DFT results

We ran r2SCAN+rVV10 on monoclinic C<sub>15</sub>H<sub>17</sub>Cl<sub>2</sub>NO in No. 9 and found that its N 2p orbital occupancy per atom is 3.5, its VBM-referenced center of mass of the occupied N 2p partial DOS is -4.16 eV, its Cl 3p orbital occupancy per atom is 5.1 and its VBM-referenced center of mass of the occupied Cl 3p partial DOS is -3.45 eV. We ran r2SCAN meta-GGA on RbNa3(O2)4 in I4/mmm and found that its magnetic moment is 0.33 Bohr magnetons per atom.